When interstitial H in amorphous InGaZnO4 (cooled at 3 K/ps) (168-atom sample no. 8) is calculated with DD-PBE0 (remark: a learned potential made the glass; not checked against measurements), the position of the (+1/-1) defect level below the bottom of the conduction band (energetically most favourable site for each charge, hydride centres only at -1) is -0.40 eV and the energy separation E_C − E_T for the +1/-1 transition between the lowest-energy sites of the two charge states is -0.38 eV.